DFT results

Zn_Si near the interface of an a-SiO₂ layer on a-InGaZnO₄ (model #2), 1.6 Å deep in the a-SiO₂ layer measured from interface 2, bonded to 4 O
functional: HSE06
remark: one site in one model; a metastable level; includes a wider rearrangement of the stack; involves a charge at which the stack's own anions bond to each other; not converged with the cell's size; this method missed its lab check
transition level above valence band of amorphous InGaZnO4 (+1/0): 1.44 eV
transition level below conduction band of amorphous InGaZnO4 (+1/0): 1.19 eV
transition level above valence band of amorphous SiO2 (+1/0): 2.26 eV
transition level below conduction band of amorphous SiO2 (+1/0): 5.22 eV